crystal & functional & remark & segregation energy referenced to the identical defect in bulk IrAl (negative values favor segregation) [eV] \\
\hline
in-plane migration of the substitutional Mn plus Al-site vacancy pair along the Σ3 (111)[1-10] symmetric tilt boundary of IrAl with the CsCl structure & PBEsol & not checked against measurements & 1.84 \\